formula	system	functional	remark	log10 of the rate per vacant site in s⁻¹ for barrier crossing from the gas phase, 1 Torr and 25 °C	log10 of the rate per vacant site in s⁻¹ for barrier crossing from the gas phase, 1 Torr and 250 °C	log10 of the rate per vacant site in s⁻¹ for barrier crossing from the gas phase, 1 Torr and 600 °C
(0001) surface of α-quartz SiO2 with 9.7 F per nm²	etch step (*O)SiF3 + Cl2(g) → *OCl + SiClF3(g) (Cl2 breaking the last Si-O back bond; once the site has reacted with 1 HF), 1.44 nm^2 surface supercell	transition-state theory on RPBE//r2SCAN+rVV10	r2SCAN+rVV10 missed its lab check on barriers; a lower path may exist	-47.4	-26.2	-14.8